## rhombohedral Cs₃K₂AuSb₂ [No. 166]
r²SCAN results
volume per atom: 41.4 Å³/atom

## rhombohedral Cu₄SiP [No. 166]
optB88-vdW results
volume per atom: 14.1 Å³/atom

## orthorhombic ordered Sn₀.₂₅Si₀.₇₅ [No. 59]
AM05 results
volume per atom: 23.3 Å³/atom

## trigonal Eu₂O₂Se [No. 164]
SevenNet-l3i5 (machine-learned potential) results
volume per atom: 19.4 Å³/atom